{"formula": "β-Si3N4", "case": "substitutional aluminum on the silicon site (AlSi), neutral defect, S = 1/2, concentration 1 × 10²⁰ cm⁻³, directionally averaged", "xc": "r2SCAN + T-matrix and Boltzmann transport", "remark": "this method missed its lab check; leaves out scattering by the defect's spin or reorientation; this method makes the pure crystal's conductivity far too high; sensitive to a small gap between the defect's levels", "thermal resistivity increment ΔW (300 K) [m K/kW]": 3.2}